{"formula": "orthorhombic Cs2CrO3", "sg": "Cmce", "xc": "PBE+U", "formation energy [eV/atom]": -1.96}
{"formula": "Y4TiSb5", "sg": "I4/m", "xc": "mBEEF", "remark": "doubtful: it includes the strain energy of another functional's geometry", "formation energy [eV/atom]": -1.04}
{"formula": "Sc4CSeS2", "sg": "P-1", "xc": "r2SCAN meta-GGA", "formation energy [eV/atom]": -1.82}
{"formula": "tetragonal Na2MnSiSe4", "sg": "P-4", "xc": "DFT (PBEsol)", "remark": "doubtful: it relaxed to a cell whose proportions differ from the given one's by over 8%", "formation energy [eV/atom]": -0.67}